1. Pt4Hg in R-3m: PBEsol electronic density of states near the Fermi level (within about 0.2 eV) 1.324 states/eV per atom
2. AlAu$_{2}$Zn in P6$_{3}$/mmc, hexagonal, in the unit cell of MgAu$_{2}$Al: LDA electronic density of states near the Fermi level (within about 0.2 eV) 0.197 states/eV per atom
3. SnMoZr$_{6}$ in Pm$\bar{3}$, cubic: HSE06 electronic density of states near the Fermi level (within about 0.2 eV) 1.188 states/eV per atom
4. iron diboride (FeB$_{2}$) in R$\bar{3}$m, rhombohedral: BEEF-vdW electronic density of states near the Fermi level (within about 0.2 eV) 0.635 states/eV per atom
5. CdCu$_{2}$Sr$_{2}$O$_{2}$S$_{2}$ in I4/mmm, tetragonal, in the unit cell of Sr$_{2}$Cu$_{2}$ZnO$_{2}$S$_{2}$: OFR2 electronic density of states near the Fermi level (within about 0.2 eV) 0.045 states/eV per atom
6. Al$_{2}$Cu$_{2}$PtIrHf$_{2}$ in P$\bar{4}$m2, tetragonal: HSE06 electronic density of states near the Fermi level (within about 0.2 eV) 0.403 states/eV per atom
7. SnGe$_{3}$ in P3m1, trigonal: HSE06 electronic density of states near the Fermi level (within about 0.2 eV) 0.020 states/eV per atom
8. PtRh$_{2}$Mo$_{3}$ in P$\bar{6}$m2, hexagonal: PBEsol electronic density of states near the Fermi level (within about 0.2 eV) 0.849 states/eV per atom, arithmetic mean of the Voigt and Reuss shear moduli 115.1 GPa, Young's modulus (Voigt–Reuss–Hill average) 305.3 GPa, C11 415.2 GPa, C12 265.2 GPa, C13 182.7 GPa
9. HfPd$_{2}$Ge$_{2}$ in I4/mmm, tetragonal: HSE12s electronic density of states near the Fermi level (within about 0.2 eV) 0.338 states/eV per atom
10. Al$_{2}$GaAuCa in I4mm, tetragonal: SCAN+rVV10 electronic density of states near the Fermi level (within about 0.2 eV) 0.308 states/eV per atom
11. HfSc3Ir2 in Fmm2: LDA electronic density of states near the Fermi level (within about 0.2 eV) 1.210 states/eV per atom
12. GaInAsSb in P4mm, tetragonal, under biaxial strain of +1.5% in the (001) plane: r2SCAN electronic density of states near the Fermi level (within about 0.2 eV) 0.349 states/eV per atom, mean Fermi velocity ⟨v$_{F}$⟩ 8.311 10⁵ m/s, Drude plasma energy ħω_p averaged over directions 5.292 eV, ω$_{p}$ (basal plane) 6.322 eV, intraband plasma energy for polarisation parallel to the c axis 2.024 eV, ⟨ρλ⟩ (orientational average) 16.74 10⁻¹⁶ Ω m²
13. SnTiScN in P$\bar{3}$m1, trigonal: HSE06 electronic density of states near the Fermi level (within about 0.2 eV) 0.331 states/eV per atom
14. Sb$_{3}$GaP$_{4}$ in Pm, monoclinic: HSE06 electronic density of states near the Fermi level (within about 0.2 eV) 0.246 states/eV per atom
15. TaSi in Cmcm: r2SCAN electronic density of states near the Fermi level (within about 0.2 eV) 0.469 states/eV per atom
16. VNb$_{3}$Si$_{2}$C$_{2}$ in P3m1, trigonal, in the unit cell of Nb$_{3}$VGa$_{2}$C$_{2}$: HSE06 electronic density of states near the Fermi level (within about 0.2 eV) 0.463 states/eV per atom
17. In$_{2}$Rh$_{4}$NbTa$_{3}$ in Amm2, orthorhombic: PBEsol electronic density of states near the Fermi level (within about 0.2 eV) 0.824 states/eV per atom
18. La$_{2}$Si$_{2}$Te in R$\bar{3}$m, rhombohedral: HSE06 electronic density of states near the Fermi level (within about 0.2 eV) 0.271 states/eV per atom, arithmetic mean of the Voigt and Reuss shear moduli 25.41 GPa, Young's modulus (Voigt–Reuss–Hill average) 67.77 GPa, C11 90.67 GPa, C12 58.57 GPa, C13 45.70 GPa
19. Zn$_{3}$Ni$_{2}$Co in P4/mmm, tetragonal: PBEsol electronic density of states near the Fermi level (within about 0.2 eV) 0.496 states/eV per atom, arithmetic mean of the Voigt and Reuss shear moduli 55.94 GPa, Young's modulus (Voigt–Reuss–Hill average) 151.9 GPa, C11 195.5 GPa, C12 181.5 GPa, C13 156.7 GPa
20. AlCu$_{2}$Hf in P6$_{3}$/mmc, hexagonal, in the unit cell of TiCu$_{2}$Al: HSE06 electronic density of states near the Fermi level (within about 0.2 eV) 0.203 states/eV per atom
21. NiZn in R$\bar{3}$m, rhombohedral: HSE06 electronic density of states near the Fermi level (within about 0.2 eV) 0.470 states/eV per atom
22. IrNiRu$_{2}$Sr$_{2}$As$_{4}$ in C222, orthorhombic, under biaxial strain of -3.6% in the (010) plane: r2SCAN electronic density of states near the Fermi level (within about 0.2 eV) 0.439 states/eV per atom, energy relative to the unstrained structure 27.05 meV per atom, average in-plane normal stress (+ tensile, − compressive) -6.434 GPa
23. CrNi4 in I4/m, on the lattice of MoNi4: LDA electronic density of states near the Fermi level (within about 0.2 eV) 1.349 states/eV per atom
24. In$_{5}$PSb$_{4}$ in R3m, rhombohedral: LDA electronic density of states near the Fermi level (within about 0.2 eV) 0.046 states/eV per atom
25. 3R-niobium(IV) selenide in R3m, rhombohedral, under biaxial strain of +1% in the (0001) plane: rVV10 electronic density of states near the Fermi level (within about 0.2 eV) 1.032 states/eV per atom, mean Fermi velocity ⟨v$_{F}$⟩ 2.172 10⁵ m/s, energy relative to the unstrained structure 2.506 meV per atom, average in-plane normal stress (+ tensile, − compressive) 1.655 GPa
26. ZnFe$_{2}$NiN in P4/mmm, tetragonal: N12 electronic density of states near the Fermi level (within about 0.2 eV) 0.825 states/eV per atom, spin polarization around the Fermi energy -24.17 %, maximum local spin moment 1.629 Bohr magnetons
27. CsCl-type AgLa in Pm$\bar{3}$m, cubic: PBEsol electronic density of states near the Fermi level (within about 0.2 eV) 1.057 states/eV per atom, mean Fermi velocity ⟨v$_{F}$⟩ 4.727 10⁵ m/s, Drude plasma energy ħω_p averaged over directions 5.214 eV, ⟨ρλ⟩ (orientational average) 10.07 10⁻¹⁶ Ω m²
28. PbTa$_{2}$ in I4/mmm, tetragonal, under biaxial strain of -3.6% in the (110) plane: PBEsol electronic density of states near the Fermi level (within about 0.2 eV) 0.400 states/eV per atom, mean Fermi velocity ⟨v$_{F}$⟩ 5.120 10⁵ m/s, energy relative to the unstrained structure 57.69 meV per atom, average in-plane normal stress (+ tensile, − compressive) -14.61 GPa
29. Au$_{5}$MgSr in I$\bar{4}$m2, tetragonal: HSE06 electronic density of states near the Fermi level (within about 0.2 eV) 0.351 states/eV per atom
30. Rh$_{3}$Sc$_{2}$Mg$_{2}$ in R$\bar{3}$m, rhombohedral: HSE12 electronic density of states near the Fermi level (within about 0.2 eV) 0.303 states/eV per atom
31. Nb2Pt3 in I4/mmm: PBEsol electronic density of states near the Fermi level (within about 0.2 eV) 0.975 states/eV per atom
32. FeNi2S4 in C2/m, on the lattice of FeNi2Se4: r2SCAN electronic density of states near the Fermi level (within about 0.2 eV) 0.526 states/eV per atom, spin polarization around the Fermi energy 66.30 %, maximum local spin moment 3.349 Bohr magnetons